First-principles data

We ran DFT-PBEsol on Ce<sub>2</sub>O<sub>2</sub>S in P-3m1 and found that its formation energy is -3.08 eV per atom. As measured, Ce2O2S (P-3m1) has a formation enthalpy of -430 kcal/mol (298 K).